Compound  System  Theory  Remark  Fermi contact term of the ⁶⁹Ga nucleus [MHz]  Gallium-69 principal hyperfine value of least magnitude [MHz]  ⁶⁹Ga hyperfine principal value (intermediate in magnitude) [MHz]  Principal ⁶⁹Ga HFCC (largest in magnitude) [MHz]
amorphous mixed oxide of indium, gallium and zinc in the atomic proportions 3:1:1  Ga atom (neighbours O at 1.87, 1.91 and 1.96 Å; nearest metal Ga at 2.89 Å; 1.64 Å from the defect) with the most spin in its sphere at an O vacancy with one H 2.4 Å away (charge 0; as H on metal; the missing O was bonded to 3 In and 1 Ga; the metals nearest to the vacant site are Ga at 1.6 Å, In at 2.3 Å, In at 2.5 Å, In at 3.6 Å and Ga at 3.8 Å)  r²SCAN  not checked against measurements; a learned potential made the glass; it may ionize in a larger cell; this method's Ga and In couplings were 30 to 70% too small in two measured radicals; the isotropic part lacks core polarization; this form is never the stable one in HSE06  3467  3412  3413  3577
a-InGaZnO4 obtained at a quenching rate of 270 K ps⁻¹  Ga atom (neighbours O at 1.84 and 1.84 Å; H at 1.66 Å; nearest metal Zn at 2.71 Å; 1.34 Å from the defect) with the most spin in its sphere at an O vacancy holding one H (charge 0; as H on metal; the missing O was bonded to 1 In, 1 Ga and 1 Zn; nearest metals Ga at 1.3 Å, Zn at 2.2 Å, In at 2.3 Å, In at 3.1 Å and Ga at 3.5 Å)  HSE06 on r²SCAN geometries  not checked against measurements; a learned potential made the glass; it may ionize in a larger cell; this method's Ga and In couplings were 30 to 70% too small in two measured radicals; the isotropic part lacks core polarization; this form is never the stable one in HSE06  1669  1589  1598  1820
amorphous mixed oxide of indium, gallium and zinc in the atomic proportions 1:2:1  Ga atom (neighbours O at 1.83, 1.88 and 1.94 Å; nearest metal Zn at 2.96 Å; 1.9 Å from the defect) with the most spin in its sphere at an O vacancy (charge +1; the missing O was bonded to 3 Ga; nearest metals Ga at 1.8 Å, Ga at 1.9 Å, Ga at 2.2 Å, Zn at 2.8 Å and Ga at 3.5 Å)  r²SCAN  not checked against measurements; a learned potential made the glass; this method's Ga and In couplings were 30 to 70% too small in two measured radicals; the isotropic part lacks core polarization; this form is never the stable one in HSE06  2622  2541  2545  2779
amorphous Ga2O3  Ga atom (neighbours O at 1.82, 1.86, 1.86 and 1.87 Å; nearest metal Ga at 3.11 Å; 4.95 Å from the defect) at an O vacancy with one H 2.1 Å away (charge 0; as H on metal; the missing O was bonded to 3 Ga; the metals nearest to the vacant site are Ga at 1.1 Å, Ga at 1.8 Å, Ga at 3.0 Å, Ga at 3.5 Å and Ga at 3.7 Å)  r²SCAN  not checked against measurements; a learned potential made the glass; this method's Ga and In couplings were 30 to 70% too small in two measured radicals; the isotropic part lacks core polarization; this form is never the stable one in HSE06  13.3  12.7  12.8  14.4